First-principles data

According to r2SCAN meta-GGA, a neutral V_O center in Ba2Nb15O32 [R-3, No. 148] has a ΔM_tot per vacancy of 1.23 μ_B. According to HSE06 hybrid DFT, barium thiocyanate [C2/c, No. 15] has a calculated smallest direct gap of 5.17 eV, a calculated fundamental gap including spin–orbit effects of 5.13 eV, a density of 2.68 g/cm3 and an energy above the convex hull of competing phases of 186 meV/atom. According to r2SCAN+rVV10, RbNa3Hg [P21/m, No. 11] has a density of 2.98 g/cm3, an energy above the convex hull of competing phases of 9 meV/atom, a cohesive energy (E_coh) of 1.09 eV atom⁻¹ and an electronic density of states at the Fermi level N(E_F) of 0.46 per eV per atom. According to r2SCAN meta-GGA, the (312) facet of Zn4BeS5 [I-4, No. 82] has a specific surface energy of 0.57 J/m2. According to r2SCAN+rVV10, petzite Ag3AuTe2 has a shear modulus μ of 13 GPa and an E of 36 GPa. According to DFT (PBEsol), Mo3Zn3N [Fd-3m, No. 227] has a calculated bandgap energy of 0.00 eV. According to r2SCAN+rVV10, PbSnSe2 [R-3m] has a bulk modulus B_0 of 55 GPa. At the r2SCAN+rVV10 level, rocksalt mercury(II) selenide (ISPIN = 1) shows a density of 10.02 g/cm3, a cohesive energy (E_coh) of 1.86 eV atom⁻¹ and an electronic density of states at the Fermi level N(E_F) of 0.57 per eV per atom. In experiments on HgSe (F-43m), the density is 8.25 g/cm³ (300 K) and the cohesive energy is 1.82 eV per atom (298 K). At the r2SCAN meta-GGA level, the (010) facet of monoclinic copper germanium sulphide (remark: on (010), C next to Ge, H to S) shows a dissociation barrier of adsorbed CH4 (r2SCAN) of 1.75 eV, an activation barrier E_a for dissociative adsorption of CH4(g) calculated with the r2SCAN functional of 1.671 eV and an E_TS(CH4 dissociation, r²SCAN) of 1.67 eV. According to r2SCAN meta-GGA, ThIrPt2B [P4mm, No. 99] has a total magnetic moment per atom of 0.00 μB/atom. At the DFT-LDA level, HfTi5N5 [C2/m, No. 12] shows an average volume per atom of 10.3 Å3/atom. At the r2SCAN meta-GGA level, the (100) surface of In3GaP4 [P-43m] shows a specific surface energy of 1.03 J/m2.